formula, theory, energy from the start [eV]
"Si: the Si(001) surface with 1 Ga and 3 H added, structure 65fbe1", PBEsol, -0.29